Within HSE06@PBE, ordered ZnS0.75Se0.25 (Pm) (+1.5% uniaxial strain along [001]) is found to have a calculated VBM–CBM gap of 2.84 eV.

Within DFT-LDA, BaPbN2C2S2Cl2 (Pm) (-1.6% uniaxial strain along [010]) is found to have an electron effective mass of 0.81 m₀.